Lu2Ru2O7 (space group Fd-3m) | r²SCAN | heat of formation: -2.42 eV atom⁻¹
triclinic PdSe2Br6 (space group P-1) | HSE06 | theoretical E_gap: 2.20 eV
alpha-beryllium diiodide (space group Ibam) | diffusion Monte Carlo on cohesion (with LDA's fixed nodes) | E_coh (DMC): 2.72 eV atom⁻¹ [measured: BeI2 (phase not stated): cohesive energy 2.52 eV per atom (heats of formation)]
NaLa2OsO6 (space group P21/c) | PBE | heat of formation: -2.39 eV atom⁻¹